the (001) ScZr$_{2}$C$_{3}$ surface (space group I4/mmm, no. 139) (20.8 Å film) was studied in rev-vdW-DF2, where its N(E) within ~0.2 eV of E$_{F}$ equals 0.399 states/eV per atom.